ScPSe4 (space group C2/m, monoclinic), 300 K by r²SCAN+rVV10 -> median phonon MFP for thermal transport 17 nm, thermal-conductivity-weighted median phonon group velocity 1.5 km s⁻¹, median phonon scattering time for heat-carrying modes 11 ps
ordered ZnSnSb0.5As1.5 (space group C2, monoclinic), 600 K by r²SCAN+rVV10 -> median phonon MFP for thermal transport 98 nm, thermal-conductivity-weighted median phonon group velocity 2.3 km s⁻¹, median phonon scattering time for heat-carrying modes 40 ps
Nb2Ir2GaSb (space group I-42d, tetragonal), 600 K by r2SCAN -> median phonon MFP for thermal transport 43 nm, thermal-conductivity-weighted median phonon group velocity 2.5 km s⁻¹, median phonon scattering time for heat-carrying modes 13 ps
BaCo2(PO4)2 (space group R-3), at 600 K by r²SCAN+U -> median phonon MFP for thermal transport 5.9 nm, thermal-conductivity-weighted median phonon group velocity 2.7 km s⁻¹, median phonon scattering time for heat-carrying modes 2.4 ps